Compound  Space group  Functional  Result
C₁₀H₁₂N₂O₃S  P1̄  r²SCAN with spin–orbit coupling  hole-band spin splitting 0.00 meV; valence-band spin-splitting strength α_v 0.00 eV Å; conduction-electron spin splitting 0.00 meV; spin-splitting coefficient α_CB 0.00 eV Å
Ba₃CaGe₂O₈  P3̄m1  r²SCAN with spin–orbit coupling  hole-band spin splitting 0.00 meV; valence-band spin-splitting strength α_v 0.00 eV Å; conduction-electron spin splitting 0.00 meV; spin-splitting coefficient α_CB 0.00 eV Å
YBi7Ti6O24  P1  r²SCAN with spin–orbit coupling  hole-band spin splitting 8 meV; conduction-electron spin splitting 64 meV; spin-splitting coefficient α_CB 0.63 eV Å
C18H8Cl4O2  C2/c  r²SCAN with spin–orbit coupling  hole-band spin splitting 0.00 meV; valence-band spin-splitting strength α_v 0.00 eV Å; conduction-electron spin splitting 0.00 meV; spin-splitting coefficient α_CB 0.00 eV Å
C₂₄H₃₀N₂O₆  P1  r²SCAN with spin–orbit coupling  hole-band spin splitting 0.00 meV; conduction-electron spin splitting 0.00 meV
BaIn₂Sb₄  Pnma  r²SCAN with spin–orbit coupling  hole-band spin splitting 0.00 meV; valence-band spin-splitting strength α_v 0.00 eV Å; conduction-electron spin splitting 0.00 meV; spin-splitting coefficient α_CB 0.00 eV Å
CsTlCdCl₆  P312  r²SCAN with spin–orbit coupling  hole-band spin splitting 24 meV; conduction-electron spin splitting 0.00 meV
PbGe₃S₄  Pm  r²SCAN with spin–orbit coupling  hole-band spin splitting 4 meV; valence-band spin-splitting strength α_v 0.15 eV Å; conduction-electron spin splitting 270 meV; spin-splitting coefficient α_CB 1.1 eV Å
Rb₂H(BH₄)  Imm2  r²SCAN with spin–orbit coupling  hole-band spin splitting 3 meV; conduction-electron spin splitting 0.00 meV
Ti₉SnO₂₀  C2/m  r²SCAN with spin–orbit coupling  hole-band spin splitting 0.00 meV; valence-band spin-splitting strength α_v 0.00 eV Å; conduction-electron spin splitting 0.00 meV; spin-splitting coefficient α_CB 0.00 eV Å
Li₄Al₃Ge₃O₁₂Cl sodalite  -  r²SCAN with spin–orbit coupling  hole-band spin splitting 0.00 meV; conduction-electron spin splitting 0.00 meV
Na₅YMo₄O₁₆  I4₁/a  r²SCAN with spin–orbit coupling  hole-band spin splitting 0.00 meV; valence-band spin-splitting strength α_v 0.00 eV Å; conduction-electron spin splitting 0.00 meV; spin-splitting coefficient α_CB 0.00 eV Å
La3SbSe6  Cmc21  r²SCAN with spin–orbit coupling  hole-band spin splitting 14 meV; conduction-electron spin splitting 0.00 meV
Be₂I₃Cl  Cm  r²SCAN with spin–orbit coupling  hole-band spin splitting 11 meV; valence-band spin-splitting strength α_v 0.25 eV Å; conduction-electron spin splitting 13 meV
NbO₂Br  Pnma  r²SCAN with spin–orbit coupling  hole-band spin splitting 0.00 meV; valence-band spin-splitting strength α_v 0.00 eV Å; conduction-electron spin splitting 0.00 meV; spin-splitting coefficient α_CB 0.00 eV Å
CdAs2O6  P-31m  r²SCAN with spin–orbit coupling  hole-band spin splitting 0.00 meV; valence-band spin-splitting strength α_v 0.00 eV Å; conduction-electron spin splitting 0.00 meV; spin-splitting coefficient α_CB 0.00 eV Å
C₆H₁₄N₂O₁₀  P1̄  r²SCAN with spin–orbit coupling  hole-band spin splitting 0.00 meV; valence-band spin-splitting strength α_v 0.00 eV Å; conduction-electron spin splitting 0.00 meV; spin-splitting coefficient α_CB 0.00 eV Å
KNa₂ScCl₆  R3  r²SCAN with spin–orbit coupling  hole-band spin splitting 29 meV; conduction-electron spin splitting 14 meV; spin-splitting coefficient α_CB 0.07 eV Å
Na₂PbAt₄  Cmmm  r²SCAN with spin–orbit coupling  hole-band spin splitting 0.00 meV; valence-band spin-splitting strength α_v 0.00 eV Å; conduction-electron spin splitting 0.00 meV; spin-splitting coefficient α_CB 0.00 eV Å
NbAsO₄  P2₁  r²SCAN with spin–orbit coupling  hole-band spin splitting 0.00 meV; conduction-electron spin splitting 24 meV; spin-splitting coefficient α_CB 0.10 eV Å
Ba₃Al₂Sb₄  Pnma  r²SCAN with spin–orbit coupling  hole-band spin splitting 0.00 meV; valence-band spin-splitting strength α_v 0.00 eV Å; conduction-electron spin splitting 0.00 meV; spin-splitting coefficient α_CB 0.00 eV Å
Li₂PbHgBr₆  R3  r²SCAN with spin–orbit coupling  hole-band spin splitting 97 meV; conduction-electron spin splitting 37 meV; spin-splitting coefficient α_CB 0.32 eV Å
ThCdAsN  R3̄m  r²SCAN with spin–orbit coupling  hole-band spin splitting 0.00 meV; valence-band spin-splitting strength α_v 0.00 eV Å; conduction-electron spin splitting 0.00 meV; spin-splitting coefficient α_CB 0.00 eV Å
Ba₃MgPtO₆  R3̄c  r²SCAN with spin–orbit coupling  hole-band spin splitting 0.00 meV; valence-band spin-splitting strength α_v 0.00 eV Å; conduction-electron spin splitting 0.00 meV; spin-splitting coefficient α_CB 0.00 eV Å